Computed values

InF3(01-12), reaction In(C2H5)* + F* + Zn(C2H5)2(g) → In(C2H5)2* + ZnF(C2H5)(g) at a top In atom (originally bonded to 6 F), 1.17 nm² cell / rev-vdW-DF2//r2SCAN+rVV10 (remark: not checked against measurements; a state may be metastable) / energy of reaction for ligand uptake: 0.60 eV
(100) LiF surface, reaction Li* + F* + SiBr4(g) → LiBr* + SiFBr3(g) at a top Li atom (originally bonded to 5 F), in-plane supercell area: 1.18 nm2 / RPBE//r2SCAN+rVV10 (remark: not checked against measurements) / energy of reaction for ligand uptake: 0.03 eV
adsorbate-free m-HfO₂(1̄11), reaction Hf(SCH3)* + CH3SH(g) → Hf(SCH3)2* + H* (on O) at a top Hf atom (originally bonded to 6 O), in-plane supercell area: 1.31 nm2 / RPBE//r2SCAN+rVV10 (remark: not checked against measurements) / energy of reaction for ligand uptake: -0.20 eV
(100) HfF₄ surface, reaction Hf(Me2amd)* + F* + H(Me2amd)(g) → Hf(Me2amd)2* + HF(g) (Me2amd = N,N'-dimethylacetamidinate) at a top Hf atom (originally bonded to 6 F), in-plane supercell area: 1.52 nm2 / RPBE//r2SCAN+rVV10 (remark: not checked against measurements; a state may be metastable) / energy of reaction for ligand uptake: 1.81 eV
(1̄11) crystal plane of beta-phase ZrF₄, as a surface, reaction ZrBr2* + F* + SiBr4(g) → ZrBr3* + SiFBr3(g) at a top Zr atom (originally bonded to 6 F), in-plane supercell area: 1.80 nm2 / HSE06-D3(BJ)//r2SCAN+rVV10 (remark: not checked against measurements; a state may be metastable) / energy of reaction for ligand uptake: -0.10 eV
fluorinated α-Al2O3(0001), with 15.3 F per nm², reaction Al(C2H5)2* + F* + Zn(C2H5)2(g) → Al(C2H5)3* + ZnF(C2H5)(g) at a top Al atom (originally bonded to 3 O and 3 F), 1.37 nm² cell / r2SCAN+rVV10 (remark: not checked against measurements) / energy of reaction for ligand uptake: 2.00 eV
amorphous AlOF, reaction Al* + F* + CH3OH(g) → Al(OCH3)* + HF(g) at a top Al atom (originally bonded to 4 F and 2 O), in a rebuilt form of the surface, 1.39 nm² cell / ωB97M-V//r2SCAN+rVV10 (remark: not checked against measurements; one site of one small amorphous model) / energy of reaction for ligand uptake: 0.03 eV
adsorbate-free β-Ga₂O₃(010), reaction GaCl3* + PMe3(g) → GaCl3(PMe3)* at a top Ga atom (originally bonded to 3 O), in-plane supercell area: 1.37 nm2 / RPBE//r2SCAN+rVV10 (remark: not checked against measurements; a state may be metastable; the surface is metastable, as it has a lower form) / energy of reaction for ligand uptake: -0.29 eV
non-crystalline HfF₄, reaction Hf* + F* + HI(g) → HfI* + HF(g) at a top Hf atom (originally bonded to 6 F), in-plane supercell area: 1.39 nm2 / HSE06-D3(BJ)//r2SCAN+rVV10 (remark: not checked against measurements; one site of one small amorphous model) / energy of reaction for ligand uptake: 0.15 eV
unpassivated MgO(100) surface, reaction Mg* + Htfac(g) → Mg(tfac)* + H* (on O) (tfac = trifluoroacetylacetonate) at a top Mg atom (originally bonded to 5 O), in-plane supercell area: 1.41 nm2 / rev-vdW-DF2//r2SCAN+rVV10 (remark: not checked against measurements) / energy of reaction for ligand uptake: -1.35 eV
unpassivated NiO(100) surface, reaction Ni(hfac)* + Hhfac(g) → Ni(hfac)2* + H* (on O) at a top Ni atom (originally bonded to 5 O), in-plane supercell area: 1.38 nm2 / HSE06-D3(BJ)//r2SCAN+rVV10 (remark: not checked against measurements; crowded by its periodic images) / energy of reaction for ligand uptake: -1.09 eV
adsorbate-free m-HfO₂(1̄11), reaction Hf(acac)2* + Hacac(g) → Hf(acac)3* + H* (on O) at a top Hf atom (originally bonded to 6 O), in-plane supercell area: 1.31 nm2 / rev-vdW-DF2//r2SCAN+rVV10 (remark: not checked against measurements; a state may be metastable; crowded by its periodic images; the last uptake includes an O atom's return to its site) / energy of reaction for ligand uptake: -0.14 eV
MgF2(110), reaction Mg* + F* + HI(g) → MgI* + HF(g) at a top Mg atom (originally bonded to 5 F), 1.58 nm² cell / HSE06-D3(BJ)//r2SCAN+rVV10 (remark: not checked against measurements) / energy of reaction for ligand uptake: 0.31 eV
NiCl2(10-14), reaction Ni(C2H5)* + Cl* + C2H6(g) → Ni(C2H5)2* + HCl(g) at a top Ni atom (originally bonded to 5 Cl), 1.44 nm² cell / HSE06-D3(BJ)//r2SCAN+rVV10 (remark: not checked against measurements; another spin state is close in energy; includes a rearrangement of the surface) / energy of reaction for ligand uptake: 2.30 eV
α-AlF₃(011̄2) with one extra AlF₃ formula unit, reaction Al* + F* + Hhfac(g) → Al(hfac)* + HF(g) at the added Al atom (originally bonded to 5 F), in-plane supercell area: 1.92 nm2 / ωB97M-V//r2SCAN+rVV10 (remark: not checked against measurements; a state may be metastable) / energy of reaction for ligand uptake: -0.64 eV
5-fold site on the GaF₃(011̄2) surface, reaction Ga(acac)* + F* + Hacac(g) → Ga(acac)2* + HF(g) at a top Ga atom (originally bonded to 5 F), in-plane supercell area: 2.01 nm2 / r2SCAN+rVV10 (remark: not checked against measurements; a state may be metastable) / energy of reaction for ligand uptake: 0.09 eV